Simulation summary

r²SCAN predicts that orthorhombic Pb₃SrSe₄ (Cmmm) (on the lattice of SrPb3S4) (remark: doubtful) has an average ε_∞ of 13.00 and a polarization-averaged long-wavelength refractive index of 3.606. GGA-PBEsol predicts that trigonal ZrAs₂O₆F₂ (P3̄m1) has an electron effective mass of 0.63 m0.